Calculated properties

With HSE06 ΔSCF on r2SCAN geometries, we obtain for a complex of a Ga dopant on a Hf site and a Sr dopant on a Hf site (GaHf–SrHf) in ordered Hf0.5Zr0.5O2 (Pc) (polar orthorhombic phase, Hf and Zr in alternate (001) planes, charge -3, atom: Sr with 8 O at 2.34 to 3.10 Å, part of the defect) (remark: such values missed their lab check, which had only other elements) a Sr 3d core-level binding energy shift relative to substitutional Sr on the Hf site in charge state -2 of 0.17 eV. With PBEsol ΔSCF on r2SCAN geometries, we obtain for Ba on Hf's site next to Sr on Hf's site in monoclinic HfO2 (P21/c) (charge -2, on the O site with 3 Hf at 2.04 to 2.14 Å, atom: Sr with 7 O at 2.27 to 2.88 Å, part of the defect) (remark: such values missed their lab check, which had only other elements) a Sr 3d core-level binding energy shift relative to substitutional Sr on the Hf site in charge state -2 of 0.70 eV.